{"formula": "bixbyite In2O3", "case": "F interstitial paired with Mg at the In position (F_i–Mg_In), charge -1, spin 1/2, on the In site with 6 O at a mean 2.18 Å, about C1 symmetry, nucleus: In with 6 O at 2.13 to 2.26 Å, 2.26 Å from the atom with the most spin", "xc": "r2SCAN on HSE06 geometries", "remark": "a lower, rearranged state exists; the isotropic part lacks core polarization", "Fermi contact hyperfine parameter a of ¹¹⁵In [MHz]": -76.4, "anisotropic ¹¹⁵In hyperfine interaction constant b (A∥ = a + 2b) [MHz]": -2.43}